Q: What does DD-r2SCANH give for rhombohedral TiSi5C6 (#146)?
A: The calculated lowest direct bandgap is 3.222 eV.